Calculated properties

When Ge2S3Se (Pm) (on the lattice of Hf2S3Se) is calculated with LDA, the calculated band gap is 0.16 eV.
We ran LDA on Bi<sub>4</sub>SeTe<sub>5</sub> (C2/m, #12) and found that its volume is 33.5 Å³ per atom.
When Li<sub>2</sub>TaNbO<sub>6</sub> (Amm2, #38) ((001) plane strained biaxially by +0.5%) is calculated with AM05, the volume is 14.3 Å³ per atom.
We ran HISS+SOC on body-centered cubic elemental tantalum (+2% axial strain along [001] at fixed cross-section) and found that its calculated band gap is 0.00 eV. Experimentally, unstrained Ta (Im-3m) has a band gap of 0 eV (a metal, no gap).
When CdZnSi<sub>2</sub>As<sub>4</sub> (I-4, #82) ((100) plane strained biaxially by -1%) is calculated with PBE0, the volume is 22.5 Å³ per atom.
We ran PBEsol on Ca<sub>3</sub>Y<sub>2</sub>LuRh<sub>6</sub> (Cmmm, #65) and found that its energy of formation is -0.57 eV per atom.
When SrMgPdGe<sub>2</sub> (I-4m2, #119) is calculated with PBEsol, the volume is 20.3 Å³ per atom.
When Hg<sub>4</sub>AsP<sub>7</sub> (P1, #1) is calculated with r²SCAN, the calculated band gap is 1.26 eV.